DFT results

Compound & Symmetry & Case & experiment & Theory & Ionization potential (IP) [eV] \\
\hline
6H-zinc monosulfide & No. 186 & (10$\bar{1}$0) surface plane, 4.4 Å thin film & ZnS (phase not stated): ionisation energy 7.5 eV & DFT (PBE) & 4.96 \\
trigonal ordered In$_{0.5}$Ga$_{0.5}$P & No. 156 & (11$\bar{2}$0) surface plane, 8.0 Å thin film & - & DFT (PBEsol) & 5.43 \\
Si3H & P-3m1 & sheet, 2 layers & - & LAK & 4.90 \\
tetragonal SnSi$_{2}$Ge$_{3}$ & No. 119 & (100) surface plane, hydrogen-terminated film, 6.1 Å thick & - & DFT (PBEsol) & 4.46 \\
GaBi & - & (110) film, about 9 Å thick & - & DFT (PBE) & 3.84 \\
rhombohedral ordered Sn$_{0.25}$Si$_{0.25}$Ge$_{0.5}$ & No. 160 & (11$\bar{2}$0) surface plane, hydrogen-terminated film, 4.1 Å thick & - & DFT-LDA & 5.09 \\
monoclinic BaSnS$_{2}$ & No. 14 & (010) surface plane, 11.9 Å thin film & - & AM05 & 3.31 \\
GaAs (gallium monoarsenide) & - & (110) slab, ca. 8 Å thick & - & revPBE & 4.65 \\